Computed values

Within r2SCAN, As3Ni12Zn (P4/mmm) is found to have a net magnetic moment μ of 0.00 μB/atom.
Within r2SCAN, CuMg3Y3Zn2 (P-62m) is found to have a reflectance at a wavelength of 450 nm of 55 %, a reflectance at a wavelength of 550 nm of 66 %, a reflectance at a wavelength of 633 nm of 71 % and a reflectance at a wavelength of 650 nm of 70 %.
Al5Au13 (C2/m) was studied in r2SCAN, where its Au 5d PDOS at EF (states/eV/Au atom) equals 0.080 and its Al 3p PDOS at EF (states/eV/Al atom) equals 0.33.
AuNi4Pd (F-43m) was studied in r2SCAN, where its C11 equals 274 GPa, its C12 equals 155 GPa and its C44 equals 87.3 GPa.
Within HSE06, CuGaTeS (I212121) is found to have a calculated band-gap energy of 1.32 eV.
BaIrO6Te (P312) was studied in r2SCAN, where its Curie-Weiss temperature θCW equals 14 K.
AuLa4Ni (P21/m) was studied in r2SCAN, where its C46 equals -3.5 GPa.
Within r2SCAN, Hg2PdF6 (P42/mnm) is found to have an enthalpy of formation of -1.50 eV/atom.
Within r²SCAN+rVV10, C16H10Se4 (P21/c) is found to have a Bader volume averaged over C sites of 10.7 Å^3, a Bader volume averaged over H sites of 6.4 Å^3 and a Bader volume averaged over Se sites of 30.6 Å^3.
Within r2SCAN, Ac3GaSi3 (Imm2) is found to have a Js of 0.062 T and a spin polarization P at the Fermi energy of -4 %.
Within r2SCAN, Ba5Y (P4/mmm) is found to have an avg. Bader charge (Ba) of 0.20 e and an avg. Bader charge (Y) of -0.98 e.
BrLuPo (Pmmn) was studied in r²SCAN+rVV10, where its minimum Lu–Br interatomic distance equals 2.76 Å and its minimum Lu–Po interatomic distance equals 3.06 Å.
Ca2PdRhSn4 (Amm2) was studied in r2SCAN, where its C11 equals 97.4 GPa, its C12 equals 77.8 GPa, its C13 equals 38.7 GPa, its C22 equals 131 GPa, its C23 equals 41.6 GPa and its C33 equals 98.1 GPa.
Within r2SCAN, ZrPdSi3 (P2/m) is found to have an avg. Bader charge (Zr) of 1.59 e, an avg. Bader charge (Pd) of -1.47 e and an avg. Bader charge (Si) of -0.04 e.
Ca2RhZn2 (Immm) was studied in r2SCAN, where its C44 equals 14.4 GPa, its C55 equals 6.0 GPa and its C66 equals 50.0 GPa.
BaMnO4Y (Pnma) was studied in r²SCAN+U shifted to the HSE06 gap, where its refractive index extrapolated to infinite wavelength equals 2.22, its electronic dielectric constant equals 4.91, its birefringence in the long-wavelength limit equals 0.155, its double refraction for 589 nm light equals 0.456, its direct absorption onset at α = 1 μm⁻¹ equals 1.99 eV and its calculated optical absorption onset relative to Eg equals 0.00 eV.
Within r²SCAN+rVV10, BaPRhSr (Amm2) is found to have a minimum Rh–P interatomic distance of 2.42 Å, a minimum Sr–P interatomic distance of 2.98 Å and a minimum Ba–Rh interatomic distance of 2.99 Å.
Within r2SCAN, Y3Sn2 (P4/mbm) is found to have a net magnetic moment μ of 0.00 μB/atom.
Within r2SCAN, La4Pd3Ru (Pmm2) is found to have a V/N of 25.0 Å^3/atom.
Within r²SCAN+rVV10, C10H12N2O6SZn (C2/c) is found to have an electron effective mass along the c axis of 14 m0.
Within r2SCAN, TiVCAs (P63mc) is found to have a CIELAB lightness L* of 76, a CIELAB a* of 2, a color parameter b* of 8 and a chroma C* of 8.
Within r²SCAN+rVV10, C24H30CdN4O10S2 (C2) is found to have a carbon 2p occupation number per atom of 2.7, a carbon 2p band centre (filled states only, valence band top at zero) of -4.41 eV, an oxygen 2p occupation number per atom of 4.8, an oxygen 2p band centre (filled states only, valence band top at zero) of -3.12 eV, a sulfur 3p occupation number per atom of 1.5 and a sulfur 3p band centre (filled states only, valence band top at zero) of -6.79 eV.
Ba2HfS6Ta (R-3m) was studied in r2SCAN, where its minimum Ta–S interatomic distance equals 2.42 Å, its minimum Hf–S interatomic distance equals 2.51 Å and its minimum Ba–S interatomic distance equals 3.44 Å.
HfZrNiIr (F-43m) was studied in r2SCAN, where its enthalpy of formation equals -0.68 eV/atom.